Computed values

* GdY2H5 (space group I-4m2): r²SCAN atomic volume 13.4 Å³/atom
* La2PoTe (space group R-3m, #166): r²SCAN+rVV10 atomic volume 35.0 Å³/atom